Task: estimate the r2SCAN result for orthorhombic In3SbP2As2 (No. 38).
Answer: density 4.948 g/cm³, mean distance to the nearest neighbour 2.607 Å, lattice constant a 4.433 Å, lattice constant b 8.506 Å, lattice constant c 12.07 Å and mean distance from the Sb site to its 4 nearest neighbours 2.700 Å